1. cubic RuAl (space group Pm-3m), Ga_Ru defect: RPBE (remark: not checked against measurements) defect formation energy relative to the lowest-energy Ga site at the Ru-rich limit where a native defect becomes spontaneous 1.68 eV, defect formation energy relative to the lowest-energy Ga site at the Al-rich limit where a native defect becomes spontaneous 0.00 eV, ΔEf relative to the most stable Ga site (midpoint chemical potentials) 0.64 eV
2. TiSi2 (space group Fddd), Ga on Ti's site, with a the shortest axis and c the longest: r²SCAN (remark: not checked against measurements) defect formation energy relative to the lowest-energy Ga site at the Ti-rich limit where a native defect becomes spontaneous 4.34 eV, defect formation energy relative to the lowest-energy Ga site at the Si-rich limit where a native defect becomes spontaneous 0.00 eV, ΔEf relative to the most stable Ga site (midpoint chemical potentials) 1.60 eV